Computed values

r2SCAN predicts that tetragonal Cd₄BeTe₅ (space group I4̄) has an electron-phonon coupling λ with 0.1 holes per atom in r2SCAN of 0.33, a logarithmic mean energy of the phonons that couple with 0.1 holes per atom in r2SCAN of 8.1 meV, a superconducting temperature by anisotropic theory with 0.1 holes per atom in r2SCAN of 0.0 K and a superconducting temperature with 0.1 holes per atom in r2SCAN of 0.0 K.